DFT results

ClF₃ in Pnma, #62 by r2SCAN+rVV10 => calculated energy band gap 3.22 eV
EuBr₂ in Pnma, #62 by r2SCAN+U, with Eu²⁺ and U = 5 eV => energy gap E_g including the 4f states at the r2SCAN+U level 3.52 eV
Ca₂GeO₄ in Pnma, #62 by r²SCAN => enthalpy of formation -2.80 eV atom⁻¹
AlEuSi in P6̄m2, #187 by r²SCAN => net spin moment 0.00 μB/atom
Co2VO4 in Fd-3m by r2SCAN+rVV10 => largest atom-resolved magnetic moment 2.26 μB, saturation magnetisation μ_0M_s 0.82 T, spin polarization ratio at the Fermi energy (absolute value) 100 %, FM stabilisation energy against the most favourable competing order 26 meV per magnetic atom; vs expt.: saturation moment per atom = 0.03 μB (spinel, 4.2 K)
half-Heusler ZnLiAs in F4̄3m, #216 by r2SCANh => net spin moment 0.00 μB/atom
Tl2PtI6 in P21/c by HSE => calculated energy band gap 1.26 eV
MoW₂V in Fm3̄m, #225 by r²SCAN => V/N 15.1 Å^3/atom